First-principles data

compound  system  functional  remark  calculated band gap of the thin slab before the reaction step, including surface states [eV]  calculated Eg of the thin slab at the TS, surface states included [eV]  calculated electronic band gap of the thin slab model at the end of the step, including surface states, with any evolved gas removed [eV]
Si(111), with one H on each top Si atom  etch step (*Si)GeHCl2 + H2O(g) → *SiH + GeHCl2(OH)(g) (H2O breaking the last Ge-Si back bond), 1.15 nm² cell  r2SCAN+rVV10  its k-points omit Γ, so the gap may be too wide  1.43  1.43  1.43